First-principles data

With HSE06+SOC, we obtain for electrons in magnesite (MgCO3) in R-3c a S (900 K, doping 1e+18 cm⁻³) of -712 μV/K, a S (900 K, doping 1e+19 cm⁻³) of -514 μV/K, a S (900 K, doping 1e+20 cm⁻³) of -318 μV/K and a S (900 K, doping 1e+21 cm⁻³) of -139 μV/K.

Calculations on free holes in Tl₂HgSiSe₄ in I-42m, tetragonal with r2SCAN+SOC (remark: The undoped crystal's own electrons and holes change the coefficient by 10 μV/K or more up to 10¹⁸ per cm³ at 900 K, and the second set's often at heavier doping and lower temperature too. Those values hang on the gap, and on giving electrons and holes the same relaxation time. r2SCAN usually makes a gap too narrow. HSE06 gives these bands a gap of 1.10 eV) yield a S (900 K, doping 1e+18 cm⁻³) of 421 μV/K, a S (900 K, doping 1e+19 cm⁻³) of 441 μV/K, a S (900 K, doping 1e+20 cm⁻³) of 252 μV/K and a S (900 K, doping 1e+21 cm⁻³) of 108 μV/K.

Calculations on electrons in LiYS2 in R-3m with r2SCAN+SOC yield a S (900 K, doping 1e+18 cm⁻³) of -666 μV/K, a S (900 K, doping 1e+19 cm⁻³) of -468 μV/K, a S (900 K, doping 1e+20 cm⁻³) of -274 μV/K and a S (900 K, doping 1e+21 cm⁻³) of -108 μV/K.

Calculations on free holes in BaGaAsO in P6₃mc, hexagonal with HSE06+SOC yield a S (900 K, doping 1e+18 cm⁻³) of 615 μV/K, a S (900 K, doping 1e+19 cm⁻³) of 419 μV/K, a S (900 K, doping 1e+20 cm⁻³) of 240 μV/K and a S (900 K, doping 1e+21 cm⁻³) of 102 μV/K.